Simulation summary

| Formula | Space group | Case | Theory | Result |
|---|---|---|---|---|
| Hf5NbRh4 | P4/mmm, No. 123 | - | r²SCAN | width of the hyperbolic frequency range 0.00 eV; ⟨ε_2^inter⟩ (800–2500 nm) 41 |
| Pd3SnO6 | Cmmm, No. 65 | - | r²SCAN | magnetization M 0.00 Bohr magnetons per atom |
| Y2MgPd2 | P4/mbm | - | r²SCAN | average Bader volume per Y atom 16.6 Å³; average Bader volume per Mg atom 12.7 Å³; average Bader volume per Pd atom 32.7 Å³ |
| Zr2MoRu | P4/mmm, No. 123 | - | r²SCAN | ε_1 at 633 nm -2.5; ε_2 at 633 nm 21 |
| Ba3Sc2Sb4 | C2/m, No. 12 | - | r²SCAN+rVV10 | energy above the convex hull 74 meV/atom; energy of cohesion 4.08 eV per atom; ρ 4.90 g/cm3; formation energy with SOC -1.164 eV per atom |
| GdCu3Fe4O12 | Im-3 | - | r²SCAN+U | magnetization M 0.00 Bohr magnetons per atom |
| Sr2AlSn2 | Ibam, No. 72 | recoil-free γ-ray resonance absorption by tin-119 | r²SCAN | Sn isomer shift relative to CaSnO3 or SnO2 2.02 mm/s; Sn quadrupole splitting 0.29 mm/s; electric field gradient V_zz at Sn -3.11 ×10²¹ V/m²; asymmetry parameter η of the Sn EFG tensor 0.86 |
| CuAu5 | P-62m, No. 189 | - | r²SCAN | ⟨ε_2^inter⟩ (800–2500 nm) 6.7 |